| Formula | Symmetry | Case | Method | Remark | Result |
|---|---|---|---|---|---|
| polar o-phase (Pca21) HfO2 (111) film with 10 layers of metal ions and vacuum on both sides | - | polar axis c, with 1 × (OH⁻ added on the positive face and H⁺ added on the negative face) per 45 Å² cell | r²SCAN+rVV10 | not checked against measurements | mean bond length in cation layer 1 (counted from the polarization's positive face) 2.135 Å; mean bond length in cation layer 2 (counted from the polarization's positive face) 2.131 Å; mean bond length in cation layer 3 (counted from the polarization's positive face) 2.132 Å; mean bond length in cation layer 4 (counted from the polarization's positive face) 2.131 Å; mean bond length in cation layer 5 (counted from the polarization's positive face) 2.131 Å; mean bond length in cation layer 6 (counted from the polarization's positive face) 2.131 Å |
| low-cristobalite SiO2(101) (single-silanol coverage: 4.9 nm⁻²) | - | band of the O-H stretch of weakly hydrogen-bonded OH bonded to Si (mixed with the O-H stretch of weakly hydrogen-bonded OH bonded to Hf and Si; one mode per cell) at the reacting site after the step O-HfBr3* + H → O-HfBr2* + HBr (earlier: HfBr4 binds at O-H and loses Br as HBr), 1.6 nm² cell | rev-vdW-DF2 | such values missed their lab check in r2SCAN+rVV10; the product may have lower forms | harmonic wavenumber 3429 cm-1 |
| zb-AlN supercell with Be substituted at 18.8% of the cation positions and 6.25% of the N positions emptied to compensate | - | stress-free, one quasi-random Al39Be9N45 cell | LDA | the same calculation in HSE06 missed its lab check | theoretical band gap (counting any defect levels) 1.65 eV |
| amorphous GaZnO_x (Ga/Zn = 5/1) | - | O atom (bonded to 3 Ga; to 2 Ga without the defect; 3.46 Å from the defect) at an O vacancy holding two H (charge 0; as two H on metals; the missing O was bonded to 3 Ga; nearest metals Ga at 1.9 Å, Ga at 2.1 Å, Ga at 2.6 Å, Ga at 3.0 Å and Ga at 3.4 Å) | r²SCAN | not checked against measurements; a learned potential made the glass; with the core hole its sign may differ | initial-state O 1s binding-energy shift (relative to its element's mean in the defect-free film) -0.39 eV; initial-state O 1s binding-energy shift (relative to the same atom without the defect) 0.26 eV |
| Si* adlayer on Al/Cu-terminated θ-CuAl2(101) | - | 1.41 nm² cell | RPBE//rev-vdW-DF2 | not checked against measurements; the surface itself rearranges; lies above a mixture of thinner and denser layers in rev-vdW-DF2 | mean formation energy per adsorbate (6.4 per nm², against SiH4(g) and H2(g)) 0.00 eV; mean formation energy per adsorbate (8.5 per nm², against SiH4(g) and H2(g)) 0.11 eV |
| HF2⁻-mediated Si–Sn bond scission in the SiGeSn model cluster SiH2(OH)-SnH3 in water | - | 3 further explicit waters, etchant at 1 mol/L, an alternative to the lowest path found, direct path with no adduct | r²SCAN-D4/SMD//B3LYP-D4 | this method missed its lab check | Gibbs energy barrier at 25 °C (largest rise from the reactants or any minimum reached first) 46.6 kJ/mol |
| silicon-rich hydrogenated amorphous silicon nitride (SiN:H) with 13% H (modelled as Si52N56H16) | - | one triplet O2 molecule, at one cell's lowest site, centred 2.36 Å from the nearest atom of the undisturbed glass, closest contact O to H 2.46 Å, at rest | r²SCAN+rVV10 | the glass is a bond-switching model; the search can miss sites where the gas takes an electron or reacts | harmonic wavenumber of the guest with the glass held still (highest mode) 1570 cm-1; harmonic wavenumber of the guest with the glass held still (2nd highest mode) 150 cm-1; harmonic wavenumber of the guest with the glass held still (3rd highest mode) 120 cm-1; harmonic wavenumber of the guest with the glass held still (4th highest mode) 80 cm-1; harmonic wavenumber of the guest with the glass held still (5th highest mode) 60 cm-1; harmonic wavenumber of the guest with the glass held still (6th highest mode) 50 cm-1 |
| ordered Hf0.5Zr0.5O2 | No. 7 | hafnium-site tungsten adjacent to oxygen-site nitrogen, polar orthorhombic phase, Hf and Zr in alternate (001) planes, charge 0, spin 1/2, on the O site with 2 Hf and 1 Zr at a mean 2.11 Å, about C1 symmetry, nucleus: O with 1 Hf at 2.02 Å and 2 Zr at 2.03 to 2.14 Å, 2.77 Å from the atom with the most spin | PBEsol on HSE06 geometries | - | isotropic ¹⁷O hyperfine coupling a -21.1 MHz; axial ¹⁷O hyperfine coupling b (A∥ = a + 2b) -2.22 MHz; net spin on the atom (in its Voronoi cell) 0.025 electrons |
| GeO2 (amorphous) | - | reaction Ge-O + HCl → Ge-Cl + H-O of one molecule with one Ge-O bond, at one 1.75 Å bond picked for a low transition state, with the attacked Ge bonded to 4 O, and the leaving O to 2 Ge at an angle of 128° to the bond | r²SCAN+rVV10 | barely checked against measurements; a learned potential made the glass; other bonds change too; probably about 0.2 eV too low, to judge by coupled cluster on molecules; the highest of 2 saddles; a higher saddle may lie on the way | transition-state energy (relative to the free gas and the empty glass) -0.05 eV; activation barrier (from the molecule's lowest state beside the bond) 0.43 eV |
| lone C ad-atom on Hf(0001) | - | - | GGA-PBEsol | not checked against measurements; one such structure, met by chance | adsorption energy from the free atom, once it has entered or rearranged the surface -9.812 eV |
| CoH(PF3)4* → CoH(PF3)3* + PF3* on the Co/Si-terminated CoSi(100) surface with 20.5 preadsorbed Co atoms/nm² | - | 1.56 nm² cell | harmonic transition-state theory on optB88-vdW//rev-vdW-DF2 | the same calculation in rev-vdW-DF2 missed its lab check on clean surfaces' barriers; the path may rise further; only an estimate, as no saddle converged; may be too fast, as any rise to the separated fragments isn't counted; further bonds break past the saddle | log10 of the reaction probability per collision from the gas (300 °C) -0.1 |
| borophosphosilicate glass (Si28B6P4O75, B:P:Si = 3:2:14) | - | reaction P=O + H2 → P(H)-OH of one molecule with one P=O bond, at one 1.45 Å bond picked for a low product, with the attacked P bonded to 4 O, and the double bond's O to 1 P, at the transition state | r²SCAN+rVV10 | the glass is a bond-switching model; other bonds change too | Bader charge of the attacked P 3.66 e; Bader charge of the double bond's O -1.38 e; Bader charge of the molecule's attacking H -0.41 e; Bader charge of the transferred H 0.43 e |
| Cu substituting for Si at the coincidence interface of tetragonal WSi2(110) with Ti-terminated TiN(111) | - | most stable site, one solute atom per 0.71 nm², matched at 4:9 surface cells, rotated by 0.2°, TiN strained by 1.2% and 0.4% | r²SCAN | an idealized interface, with no sites tried inside the TiN | shortest Cu-Si distance from the solute 2.47 Å; shortest Cu-Ti distance from the solute 2.63 Å; shortest Cu-W distance from the solute 2.67 Å; Bader charge of the Cu solute -0.42 e; Hirshfeld magnetic moment of the Cu solute 0.00 μB; Voronoi volume of the Cu solute 14.1 Å³ |
| m-HfO2 (space group P21/c) with substitutional Y at 6.25% and Ce at 3.12% of cation sites plus charge-compensating vacancies at 1.56% of O sites | - | stress-free, one quasi-random Hf29Y2CeO63 cell | GGA-PBEsol | not checked against measurements | mean optical permittivity 4.99 |
| bare (110)-oriented RuAl surface | - | ordered monolayer of the thiol C2H6S (R-SH → RS* + ½ H2, R = ethyl), 5.32 molecules per nm², 2 per cell | rev-vdW-DF2 | this kind of calculation missed its lab check; r2SCAN+rVV10's magnetism here may be an artefact | monolayer thickness (from the uncoated surface's top atom to the molecules', not counting H) 4.2 Å |
| otherwise H-covered 4H-SiC(000-1) with bilayer steps | - | reaction Si2H6(g) → SiH3* + SiH3* (dissociative adsorption; SiH3 goes to the C atom and SiH3 to the Si atom) at an atom of a step's edge and the lower terrace's nearest (bare Si and bare C), 2.62 nm² cell | r²SCAN+rVV10 | - | zero-point correction to the adsorption energy before reaction -0.01 eV; zero-point correction to the reaction energy (from the separated reactants to the product) 0.16 eV |